First-principles data

## the reaction 82/5 CuAl(s) + Cu(dmap)2(g) → 29/15 Cu9Al4(s) + 2/3 Al2O3(s) + 4/3 Al4C3(s) + 2 AlN(s) + 6 CH4(g), dmap: 1-dimethylamino-2-propoxide
r2SCAN+rVV10//rev-vdW-DF2 results
remark: this method missed its lab check, putting depositions too far uphill
ΔE_elec of reaction: -18.02 eV
reaction Gibbs energy at 200 °C with all gaseous species at partial pressures of 1 bar: -21.56 eV
reaction Gibbs energy at 300 °C with all gaseous species at partial pressures of 1 bar: -22.15 eV
reaction Gibbs energy at 400 °C with all gaseous species at partial pressures of 1 bar: -22.75 eV

## reaction Ti(N(CH3)2)4(g) + 3/2 SiH3Cl(g) → TiSi(s) + 1/2 SiHCl3(g) + 4 CH3NCH2(g) + 4 H2(g)
optB88-vdW//rev-vdW-DF2 results
remark: this method missed its lab check, putting depositions too far uphill
ΔE_elec of reaction: 5.08 eV
reaction Gibbs energy at 200 °C with all gaseous species at partial pressures of 1 bar: 0.58 eV
reaction Gibbs energy at 300 °C with all gaseous species at partial pressures of 1 bar: -0.20 eV
reaction Gibbs energy at 400 °C with all gaseous species at partial pressures of 1 bar: -0.99 eV

## reaction Al(CH3)3(g) + RuO4(g) → RuAl(s) + 3 CO(g) + 9/2 H2(g) + 1/2 O2(g)
rev-vdW-DF2 results
remark: this method missed its lab check, putting depositions too far uphill
ΔE_elec of reaction: 1.01 eV
reaction Gibbs energy at 200 °C with all gaseous species at partial pressures of 1 bar: -3.37 eV
reaction Gibbs energy at 300 °C with all gaseous species at partial pressures of 1 bar: -4.11 eV
reaction Gibbs energy at 400 °C with all gaseous species at partial pressures of 1 bar: -4.85 eV

## reaction Rh(acac)(cod)(g) + 1/2 CH3OH(g) → Rh(s) + cod(g) + Hacac(g) + 1/2 HCHO(g), Hacac: acetylacetone (enol), acac: acetylacetonate, cod: 1,5-cyclooctadiene
r2SCAN+rVV10//rev-vdW-DF2 results
remark: this method missed its lab check, putting depositions too far uphill
ΔE_elec of reaction: 0.74 eV
reaction Gibbs energy at 200 °C with all gaseous species at partial pressures of 1 bar: -0.28 eV
reaction Gibbs energy at 300 °C with all gaseous species at partial pressures of 1 bar: -0.48 eV
reaction Gibbs energy at 400 °C with all gaseous species at partial pressures of 1 bar: -0.66 eV

## reaction Cu(acac)2(g) + 2/7 (CH3)3CNH2(g) → Cu(s) + 2 CH3CHO(g) + 16/7 CH3CCH(g) + 2/7 CO(g) + 2/7 NO(g) + 5/7 O2(g), acac: acetylacetonate
RPBE//rev-vdW-DF2 results
remark: this method missed its lab check, putting depositions too far uphill
ΔE_elec of reaction: 7.72 eV
reaction Gibbs energy at 200 °C with all gaseous species at partial pressures of 1 bar: 3.77 eV
reaction Gibbs energy at 300 °C with all gaseous species at partial pressures of 1 bar: 3.04 eV
reaction Gibbs energy at 400 °C with all gaseous species at partial pressures of 1 bar: 2.32 eV

## the reaction MoO2Br2(g) + 3 SiCl4(g) + 8 H2(g) → MoSi2(s) + SiBr2(g) + 12 HCl(g) + 2 H2O(g)
optB88-vdW//rev-vdW-DF2 results
remark: this method missed its lab check, putting depositions too far uphill
ΔE_elec of reaction: 9.10 eV
reaction Gibbs energy at 200 °C with all gaseous species at partial pressures of 1 bar: 6.83 eV
reaction Gibbs energy at 300 °C with all gaseous species at partial pressures of 1 bar: 6.28 eV
reaction Gibbs energy at 400 °C with all gaseous species at partial pressures of 1 bar: 5.75 eV

## reaction Co(acac)2(g) + 6 HCOOH(g) → Co(s) + 16 CO(g) + 13 H2(g), acac: acetylacetonate
RPBE//rev-vdW-DF2 results
remark: this method missed its lab check, putting depositions too far uphill
ΔE_elec of reaction: 17.62 eV
reaction Gibbs energy at 200 °C with all gaseous species at partial pressures of 1 bar: -0.57 eV
reaction Gibbs energy at 300 °C with all gaseous species at partial pressures of 1 bar: -3.63 eV
reaction Gibbs energy at 400 °C with all gaseous species at partial pressures of 1 bar: -6.70 eV

## the reaction 3 HfSi(s) + SiCl4(g) → 2 HfSi2(s) + HfCl4(g)
r2SCAN+rVV10//rev-vdW-DF2 results
remark: this method missed its lab check, putting depositions too far uphill
ΔE_elec of reaction: -0.95 eV
reaction Gibbs energy at 200 °C with all gaseous species at partial pressures of 1 bar: -1.13 eV
reaction Gibbs energy at 300 °C with all gaseous species at partial pressures of 1 bar: -1.16 eV
reaction Gibbs energy at 400 °C with all gaseous species at partial pressures of 1 bar: -1.19 eV

## reaction HfCpCl3(g) + SiH3CH3(g) → HfSi(s) + 8/7 CpH(g) + 2/7 CH4(g) + 3 HCl(g)
r2SCAN+rVV10//rev-vdW-DF2 results
remark: this method missed its lab check, putting depositions too far uphill
ΔE_elec of reaction: 4.72 eV
reaction Gibbs energy at 200 °C with all gaseous species at partial pressures of 1 bar: 3.24 eV
reaction Gibbs energy at 300 °C with all gaseous species at partial pressures of 1 bar: 2.95 eV
reaction Gibbs energy at 400 °C with all gaseous species at partial pressures of 1 bar: 2.67 eV

## reaction Ti(CH3CH(CH3)O)4(g) + 2 Al(CH3)3(g) → TiAl(s) + Al(CH3CH(CH3)O)(CH3)2(g) + 5/6 CH3CH2CH3(g) + 13/6 CH3CHCH2(g) + 1/3 CH3CCH(g) + 3 CO(g) + 6 H2(g)
RPBE//rev-vdW-DF2 results
remark: this method missed its lab check, putting depositions too far uphill
ΔE_elec of reaction: 9.25 eV
reaction Gibbs energy at 200 °C with all gaseous species at partial pressures of 1 bar: 1.28 eV
reaction Gibbs energy at 300 °C with all gaseous species at partial pressures of 1 bar: -0.08 eV
reaction Gibbs energy at 400 °C with all gaseous species at partial pressures of 1 bar: -1.45 eV

## reaction TiCl4(g) + 1/2 H2(g) + NH3(g) → TiN(s) + 4 HCl(g)
r2SCAN+rVV10//rev-vdW-DF2 results
remark: this method missed its lab check, putting depositions too far uphill
ΔE_elec of reaction: 1.97 eV
reaction Gibbs energy at 200 °C with all gaseous species at partial pressures of 1 bar: 0.87 eV
reaction Gibbs energy at 300 °C with all gaseous species at partial pressures of 1 bar: 0.70 eV
reaction Gibbs energy at 400 °C with all gaseous species at partial pressures of 1 bar: 0.52 eV

## reaction Pt(CH3)3Cp(g) + 8 (CH3)2NNH2(g) → Pt(s) + 8 CH3NCH2(g) + 8 HCN(g) + 15 H2(g)
RPBE//rev-vdW-DF2 results
remark: this method missed its lab check, putting depositions too far uphill
ΔE_elec of reaction: 10.77 eV
reaction Gibbs energy at 200 °C with all gaseous species at partial pressures of 1 bar: -8.21 eV
reaction Gibbs energy at 300 °C with all gaseous species at partial pressures of 1 bar: -11.30 eV
reaction Gibbs energy at 400 °C with all gaseous species at partial pressures of 1 bar: -14.44 eV

## reaction Zr(CH3)2Cp2(g) + 2 SiHCl3(g) + 6 H2(g) → ZrSi2(s) + 6 C2H4(g) + 6 HCl(g)
r2SCAN+rVV10//rev-vdW-DF2 results
remark: this method missed its lab check, putting depositions too far uphill
ΔE_elec of reaction: 6.21 eV
reaction Gibbs energy at 200 °C with all gaseous species at partial pressures of 1 bar: 3.99 eV
reaction Gibbs energy at 300 °C with all gaseous species at partial pressures of 1 bar: 3.43 eV
reaction Gibbs energy at 400 °C with all gaseous species at partial pressures of 1 bar: 2.90 eV

## reaction 2 WOCl4(g) + 6 HI(g) → W(s) + WO2Cl2(g) + 3 I2(g) + 6 HCl(g)
rev-vdW-DF2 results
remark: this method missed its lab check, putting depositions too far uphill
ΔE_elec of reaction: 1.93 eV
reaction Gibbs energy at 200 °C with all gaseous species at partial pressures of 1 bar: 0.78 eV
reaction Gibbs energy at 300 °C with all gaseous species at partial pressures of 1 bar: 0.52 eV
reaction Gibbs energy at 400 °C with all gaseous species at partial pressures of 1 bar: 0.27 eV

## reaction MoO2(acac)2(g) + 6 SiH(CH3)3(g) → Mo(s) + 5 Si(CH3)3(OH)(g) + 3 CHCCCH(g) + SiO(g) + 7 H2(g) + CH4(g), acac: acetylacetonate
RPBE//rev-vdW-DF2 results
remark: this method missed its lab check, putting depositions too far uphill
ΔE_elec of reaction: 11.82 eV
reaction Gibbs energy at 200 °C with all gaseous species at partial pressures of 1 bar: 3.53 eV
reaction Gibbs energy at 300 °C with all gaseous species at partial pressures of 1 bar: 2.08 eV
reaction Gibbs energy at 400 °C with all gaseous species at partial pressures of 1 bar: 0.60 eV

## reaction 19 W(s) + W((CH3)3CN)2(N(CH3)2)2(g) → 4 W2N(s) + 12 WC(s) + 15 H2(g)
RPBE//rev-vdW-DF2 results
remark: this method missed its lab check, putting depositions too far uphill
ΔE_elec of reaction: 2.72 eV
reaction Gibbs energy at 200 °C with all gaseous species at partial pressures of 1 bar: -7.97 eV
reaction Gibbs energy at 300 °C with all gaseous species at partial pressures of 1 bar: -9.46 eV
reaction Gibbs energy at 400 °C with all gaseous species at partial pressures of 1 bar: -10.97 eV

## reaction Ni(Me-amd)2(g) + 2/5 (CH3)3CNH2(g) → Ni(s) + 16/5 CH3NHCHCH2(g) + 3/5 N2(g), Me-amd: N,N'-dimethylacetamidinate
RPBE//rev-vdW-DF2 results
remark: this method missed its lab check, putting depositions too far uphill
ΔE_elec of reaction: 0.44 eV
reaction Gibbs energy at 200 °C with all gaseous species at partial pressures of 1 bar: -1.44 eV
reaction Gibbs energy at 300 °C with all gaseous species at partial pressures of 1 bar: -1.81 eV
reaction Gibbs energy at 400 °C with all gaseous species at partial pressures of 1 bar: -2.18 eV

## reaction Cu(hfac)(cod)(g) + 2/3 [AlH(CH3)2]3(g) → CuAl(s) + Al(hfac)(CH3)2(g) + cod(g) + 2 CH4(g), cod: 1,5-cyclooctadiene, hfac: hexafluoroacetylacetonate
optB88-vdW//rev-vdW-DF2 results
remark: this method missed its lab check, putting depositions too far uphill
ΔE_elec of reaction: -2.65 eV
reaction Gibbs energy at 200 °C with all gaseous species at partial pressures of 1 bar: -3.93 eV
reaction Gibbs energy at 300 °C with all gaseous species at partial pressures of 1 bar: -4.21 eV
reaction Gibbs energy at 400 °C with all gaseous species at partial pressures of 1 bar: -4.47 eV

## the reaction Ir(hfac)(CO)2(g) + O2(g) → Ir(s) + CF3CHO(g) + 3/2 CF2O(g) + 7/2 CO(g), hfac: hexafluoroacetylacetonate
rev-vdW-DF2 results
remark: this method missed its lab check, putting depositions too far uphill
ΔE_elec of reaction: -0.45 eV
reaction Gibbs energy at 200 °C with all gaseous species at partial pressures of 1 bar: -3.93 eV
reaction Gibbs energy at 300 °C with all gaseous species at partial pressures of 1 bar: -4.59 eV
reaction Gibbs energy at 400 °C with all gaseous species at partial pressures of 1 bar: -5.25 eV

## Ti(CH3CH(CH3)O)4 + 4 SiH2I2 → TiSi2 + 2 SiI4 + 4 CH3C(CH3)O + 6 H2, with TiSi2 as the solid and all other species gaseous
r2SCAN+rVV10//rev-vdW-DF2 results
remark: this method missed its lab check, putting depositions too far uphill
ΔE_elec of reaction: 5.92 eV
reaction Gibbs energy at 200 °C with all gaseous species at partial pressures of 1 bar: 0.76 eV
reaction Gibbs energy at 300 °C with all gaseous species at partial pressures of 1 bar: -0.15 eV
reaction Gibbs energy at 400 °C with all gaseous species at partial pressures of 1 bar: -1.06 eV

## reaction 8/3 CoAl(s) + Co(tmeda)Cl2(g) → 2 AlN(s) + 11/3 Co(s) + 2 C(s) + 1/3 [AlCl3]2(g) + 4 CH4(g), tmeda: tetramethylethylenediamine
r2SCAN+rVV10//rev-vdW-DF2 results
remark: this method missed its lab check, putting depositions too far uphill
ΔE_elec of reaction: -7.10 eV
reaction Gibbs energy at 200 °C with all gaseous species at partial pressures of 1 bar: -9.61 eV
reaction Gibbs energy at 300 °C with all gaseous species at partial pressures of 1 bar: -10.04 eV
reaction Gibbs energy at 400 °C with all gaseous species at partial pressures of 1 bar: -10.46 eV

## reaction 4/15 Ti5Si3(s) + TiF4(g) → 1/5 Ti5Si4(s) + 4/3 TiF3(s)
r2SCAN+rVV10//rev-vdW-DF2 results
remark: this method missed its lab check, putting depositions too far uphill
ΔE_elec of reaction: -2.13 eV
reaction Gibbs energy at 200 °C with all gaseous species at partial pressures of 1 bar: -1.18 eV
reaction Gibbs energy at 300 °C with all gaseous species at partial pressures of 1 bar: -0.99 eV
reaction Gibbs energy at 400 °C with all gaseous species at partial pressures of 1 bar: -0.80 eV

## reaction Ru(dmpd)2(g) + 7/9 O3(g) → Ru(s) + 11/6 Hdmpd(g) + 7/6 CO2(g), Hdmpd: 2,4-dimethyl-1,3-pentadiene, dmpd: 2,4-dimethylpentadienyl
rev-vdW-DF2 results
remark: this method missed its lab check, putting depositions too far uphill
ΔE_elec of reaction: -6.66 eV
reaction Gibbs energy at 200 °C with all gaseous species at partial pressures of 1 bar: -7.90 eV
reaction Gibbs energy at 300 °C with all gaseous species at partial pressures of 1 bar: -8.17 eV
reaction Gibbs energy at 400 °C with all gaseous species at partial pressures of 1 bar: -8.43 eV

## reaction Cu(dmap)2(g) + [Al(N(CH3)2)3]2(g) + 3 H2(g) → CuAl2(s) + Hdmap(g) + CH3N(CH3)CH2C(CH3)O(g) + 6 HN(CH3)2(g), Hdmap: 1-dimethylamino-2-propanol, dmap: 1-dimethylamino-2-propoxide
r2SCAN+rVV10//rev-vdW-DF2 results
remark: this method missed its lab check, putting depositions too far uphill
ΔE_elec of reaction: 2.53 eV
reaction Gibbs energy at 200 °C with all gaseous species at partial pressures of 1 bar: -0.36 eV
reaction Gibbs energy at 300 °C with all gaseous species at partial pressures of 1 bar: -1.04 eV
reaction Gibbs energy at 400 °C with all gaseous species at partial pressures of 1 bar: -1.70 eV